DFT results

strained cells' stresses (r2SCAN+rVV10) gives BaYCuTe$_{3}$ (space group Cmcm) a longitudinal modulus, as AMSET was given it of 70 GPa.